DFT results

Calculations on cobalt diffusing by the vacancy mechanism in hexagonal TaB2 [P6/mmm] (Ta-site substitutional–vacancy pair, vacancy also on the Ta site) with optB86b-vdW on r2SCAN geometries (remark: not checked against measurements; an upper bound; activation energies built on it missed their lab check) yield a migration barrier (within the (001) plane) of 4.48 eV, a upper bound on the migration barrier (in all three dimensions) of 6.69 eV and a top of the highest hop in which the guest moves (above the lowest guest-vacancy pair) of 1.10 eV.